Simulation summary

PBE0-D3(BJ)//ωB97X-D3(BJ) gives gaseous Ta(OH) (name: hydroxotantalum) (remark: not checked against measurements; a ground state's spin is unsure) an adiabatic ionization energy of 6.66 eV.
ωB97M-V//ωB97X-D3(BJ) gives gaseous CH2ClCHCl (remark: not checked against measurements) an adiabatic ionization energy of 8.10 eV.
r2SCAN-D4//ωB97X-D3(BJ) gives gaseous CHI2 (name: diiodomethyl radical) an adiabatic ionization energy of 7.80 eV.
PBE0-D3(BJ)//ωB97X-D3(BJ) gives gaseous IrF2Cl (name: chlorodifluoroiridium) (remark: not checked against measurements; a ground state's spin is unsure) an adiabatic ionization energy of 10.30 eV, an adiabatic electron affinity of 2.98 eV and an anion vertical detachment energy of 3.27 eV.
ωB97M-V//ωB97X-D3(BJ) predicts that gaseous CH2C (remark: not checked against measurements) has an adiabatic ionization energy of 11.21 eV.
r2SCAN-D4//ωB97X-D3(BJ) predicts that gaseous HI (name: hydrogen iodide) (remark: not checked against measurements) has an adiabatic ionization energy of 10.25 eV, an adiabatic electron affinity (the anion is in loosely held pieces) of 0.39 eV and an anion vertical detachment energy (the anion is in loosely held pieces) of 2.29 eV.
ωB97M-V//ωB97X-D3(BJ) predicts that gaseous PtH (name: platinum monohydride) (remark: not checked against measurements; includes a large, rough spin-orbit shift; spin-contaminated; the ion may have a lower form) has an adiabatic ionization energy of 9.31 eV.
B2GP-PLYP-D3(BJ)//ωB97X-D3(BJ) predicts that gaseous Co(O2CH)2 (name: bis(formato)cobalt) (remark: not checked against measurements; spin-contaminated) has an adiabatic ionization energy of 9.67 eV, an adiabatic electron affinity (the anion is rearranged) of 1.40 eV and an anion vertical detachment energy (the anion is rearranged) of 2.58 eV.
ωB97M-V//ωB97X-D3(BJ) gives gaseous Co(tBu-dad) (name: (1,4-di-tert-butyl-1,4-diazabutadiene)cobalt) (remark: not checked against measurements; a ground state's spin is unsure) an adiabatic ionization energy of 5.20 eV, an adiabatic electron affinity of 0.80 eV and an anion vertical detachment energy of 0.96 eV.
r2SCAN-D4//ωB97X-D3(BJ) predicts that gaseous Al2Cl6 (name: aluminium trichloride dimer) has an adiabatic ionization energy of 10.66 eV.
ωB97M-V//ωB97X-D3(BJ) gives gaseous ScClI (name: chloroiodoscandium) (remark: not checked against measurements) an adiabatic ionization energy of 7.20 eV.
PBE0-D3(BJ)//ωB97X-D3(BJ) gives gaseous GaMe2(NSi2H6) (name: (disilylamido)dimethylgallium) (remark: not checked against measurements) an adiabatic ionization energy of 8.36 eV, an adiabatic electron affinity of 0.36 eV and an anion vertical detachment energy of 1.41 eV.